Computed values

CH3CHOH adsorbed on Rh(111) precovered with 1.9 acac per nm², 1.57 nm² cell, acac: acetylacetonate
functional: rev-vdW-DF2
remark: this method missed its lab check on clean surfaces; the clean surface's cell may differ in width
adsorption energy relative to that on the clean surface (positive = destabilized): 0.10 eV

chd adsorbed on Ru(0001) precovered with 1.3 PhEt per nm², 1.59 nm² cell, PhEt: ethylbenzene, chd: 1,3-cyclohexadiene
functional: RPBE//rev-vdW-DF2
remark: the same calculation in rev-vdW-DF2 missed its lab check on clean surfaces; the clean surface's cell may differ in width
adsorption energy relative to that on the clean surface (positive = destabilized): 0.82 eV

N2 adsorbed on Mo(110) precovered with 1.1 PhMe per nm², 1.75 nm² cell
functional: RPBE//rev-vdW-DF2
remark: the same calculation in rev-vdW-DF2 missed its lab check on clean surfaces; the clean surface's cell may differ in width
adsorption energy relative to that on the clean surface (positive = destabilized): -0.07 eV

HI/Si-terminated Mo3Si(110) with an I precoverage of 5.9 nm⁻², 1.35 nm² cell
functional: RPBE//rev-vdW-DF2
remark: the same calculation in rev-vdW-DF2 missed its lab check on clean surfaces; an adsorbed state may be short-lived; it binds differently on the clean surface
adsorption energy relative to that on the clean surface (positive = destabilized): 0.10 eV

CHOH coadsorbed with EtCp on Ir(111) (EtCp preadsorbed at 1.2 nm⁻²), 1.61 nm² cell
functional: r2SCAN+rVV10//rev-vdW-DF2
remark: the same calculation in rev-vdW-DF2 missed its lab check on clean surfaces; the clean surface's cell may differ in width
adsorption energy relative to that on the clean surface (positive = destabilized): 0.14 eV

SiH2I on CoSi(100) with mixed Co/Si termination and an iPr-dad precoverage of 0.6 per nm², 1.56 nm² cell, iPr-dad: 1,4-diisopropyl-1,4-diazabutadiene
functional: optB88-vdW//rev-vdW-DF2
remark: the same calculation in rev-vdW-DF2 missed its lab check on clean surfaces; the clean surface's cell may differ in width
adsorption energy relative to that on the clean surface (positive = destabilized): -0.16 eV